Computed values

Q: What does transition-state theory with Eckart tunneling on ωB97M-V//ωB97X-D3(BJ) give for the gas-phase conversion of GeH₄ to GeH₃SiCl₃ via silylation by SiHCl₃ with release of H₂ (remark: not checked against measurements)?
A: The log₁₀ reaction probability per collision (100 °C, high-pressure limit) is -42.8, the log₁₀ reaction probability per collision (200 °C, high-pressure limit) is -34.7, the log₁₀ reaction probability per collision (300 °C, high-pressure limit) is -29.3 and the log₁₀ reaction probability per collision (400 °C, high-pressure limit) is -25.5.

Task: estimate the transition-state theory with Eckart tunneling on ωB97M-V//ωB97X-D3(BJ) result for the homogeneous gas-phase protolytic reaction between RhF₆ and H₂O₂ producing Rh(OOH)F₅ and HF (remark: this method missed its lab check on rates; in ωB97M-V at 300 °C it's limited by collisions, so only an upper bound; part of the path wasn't followed, so the barrier may be higher; needs a change of spin, so may be far slower; overstated, as the saddle lies below the reactants).
Answer: log10(k/k_coll) at 100 °C, quartet path, high-pressure limit 0.0, log10(k/k_coll) at 200 °C, quartet path, high-pressure limit 0.0, log10(k/k_coll) at 300 °C, quartet path, high-pressure limit 0.0 and log10(k/k_coll) at 400 °C, quartet path, high-pressure limit 0.0

Task: estimate the transition-state theory with Eckart tunneling on ωB97M-V//ωB97X-D3(BJ) result for the gas-phase silylation Mo((CH3)3CN)2Cl2 + SiH4 → Mo((CH3)3CN)2(SiH3)Cl + HCl (remark: not checked against measurements).
Answer: log₁₀ reaction probability per collision (100 °C, high-pressure limit) -23.3, log₁₀ reaction probability per collision (200 °C, high-pressure limit) -19.3, log₁₀ reaction probability per collision (300 °C, high-pressure limit) -16.6 and log₁₀ reaction probability per collision (400 °C, high-pressure limit) -14.7

Q: What does transition-state theory with Eckart tunneling on ωB97M-V//ωB97X-D3(BJ) give for the ligand redistribution MoO₂Br₂(g) + SiCl(CH₃)₃(g) → MoO₂BrCl(g) + SiBr(CH₃)₃(g) (remark: not checked against measurements)?
A: The log₁₀ reaction probability per collision (100 °C, high-pressure limit) is -20.5, the log₁₀ reaction probability per collision (200 °C, high-pressure limit) is -17.5, the log₁₀ reaction probability per collision (300 °C, high-pressure limit) is -15.5 and the log₁₀ reaction probability per collision (400 °C, high-pressure limit) is -14.1.

Q: What does transition-state theory with Eckart tunneling on ωB97M-V//ωB97X-D3(BJ) give for the ligand redistribution NiCl₂(g) + GeH₄(g) → NiHCl(g) + GeH₃Cl(g) (remark: not checked against measurements)?
A: The log₁₀ reaction probability per collision (100 °C, high-pressure limit) is -12.1, the log₁₀ reaction probability per collision (200 °C, high-pressure limit) is -10.0, the log₁₀ reaction probability per collision (300 °C, high-pressure limit) is -8.7 and the log₁₀ reaction probability per collision (400 °C, high-pressure limit) is -7.7.

Q: What does transition-state theory with Eckart tunneling on ωB97M-V//ωB97X-D3(BJ) (ωB97X-V for some structures) give for the ligand redistribution WBr₅(g) + Al(CH₃)₃(g) → W(CH₃)Br₄(g) + Al(CH₃)₂Br(g) (remark: not checked against measurements; part of the path wasn't followed, so the barrier may be higher; overstated, as the saddle lies below the reactants; strong spin-orbit coupling is left out)?
A: The log₁₀ reaction probability per collision (100 °C, high-pressure limit) is -1.7, the log₁₀ reaction probability per collision (200 °C, high-pressure limit) is -2.6, the log₁₀ reaction probability per collision (300 °C, high-pressure limit) is -3.2 and the log₁₀ reaction probability per collision (400 °C, high-pressure limit) is -3.5.

Task: estimate the transition-state theory with Eckart tunneling on ωB97M-V//ωB97X-D3(BJ) result for the gas-phase addition WOF4 + BCl3 → W(BCl2O)ClF4 (remark: not checked against measurements; may be far slower at low pressure).
Answer: log₁₀ reaction probability per collision (100 °C, high-pressure limit) -12.3, log₁₀ reaction probability per collision (200 °C, high-pressure limit) -10.8, log₁₀ reaction probability per collision (300 °C, high-pressure limit) -9.8 and log₁₀ reaction probability per collision (400 °C, high-pressure limit) -9.0

Task: estimate the transition-state theory with Eckart tunneling on ωB97M-V//ωB97X-D3(BJ) result for the gas-phase abstraction TiCpCl3 + GeH3 → TiCpCl2 + GeH3Cl (remark: not checked against measurements).
Answer: log₁₀ reaction probability per collision (100 °C, high-pressure limit) -6.0, log₁₀ reaction probability per collision (200 °C, high-pressure limit) -5.8, log₁₀ reaction probability per collision (300 °C, high-pressure limit) -5.6 and log₁₀ reaction probability per collision (400 °C, high-pressure limit) -5.5

Task: estimate the transition-state theory with Eckart tunneling on ωB97M-V//ωB97X-D3(BJ) result for the gas-phase protolysis Mo((CH3)3CN)2(N(CH3)2)2 + N2H4 → Mo((CH3)3CN)2(N(CH3)2)(NH2NH) + HN(CH3)2 (remark: this method missed its lab check on rates).
Answer: log₁₀ reaction probability per collision (100 °C, high-pressure limit) -12.4, log₁₀ reaction probability per collision (200 °C, high-pressure limit) -11.3, log₁₀ reaction probability per collision (300 °C, high-pressure limit) -10.5 and log₁₀ reaction probability per collision (400 °C, high-pressure limit) -9.8

Q: What does transition-state theory with Eckart tunneling on ωB97M-V//ωB97X-D3(BJ) give for the ligand redistribution HfH₃F(g) + SiH₄(g) → HfH₄(g) + SiH₃F(g) (remark: not checked against measurements)?
A: The log₁₀ reaction probability per collision (100 °C, high-pressure limit) is -18.4, the log₁₀ reaction probability per collision (200 °C, high-pressure limit) is -14.9, the log₁₀ reaction probability per collision (300 °C, high-pressure limit) is -12.8 and the log₁₀ reaction probability per collision (400 °C, high-pressure limit) is -11.3.

Task: estimate the transition-state theory with Eckart tunneling on ωB97M-V//ωB97X-D3(BJ) result for the gas-phase oxidative addition TaHCp2 + CH4 → TaH2(CH3)Cp2 (remark: this method missed its lab check on rates; needs a change of spin, so may be far slower; may be far slower at low pressure; strong spin-orbit coupling is left out).
Answer: base-10 logarithm of the high-pressure-limit probability of reaction per collision on the singlet potential energy surface at 100 °C -9.8, base-10 logarithm of the high-pressure-limit probability of reaction per collision on the singlet potential energy surface at 200 °C -8.8, base-10 logarithm of the high-pressure-limit probability of reaction per collision on the singlet potential energy surface at 300 °C -8.1 and base-10 logarithm of the high-pressure-limit probability of reaction per collision on the singlet potential energy surface at 400 °C -7.6

Task: estimate the transition-state theory with Eckart tunneling on ωB97M-V//ωB97X-D3(BJ) result for the gas-phase protolysis Ti(NH2)CpCl2 + NH3 → Ti(NH2)2CpCl + HCl (remark: this method missed its lab check on rates).
Answer: log₁₀ reaction probability per collision (100 °C, high-pressure limit) -13.2, log₁₀ reaction probability per collision (200 °C, high-pressure limit) -11.3, log₁₀ reaction probability per collision (300 °C, high-pressure limit) -10.1 and log₁₀ reaction probability per collision (400 °C, high-pressure limit) -9.3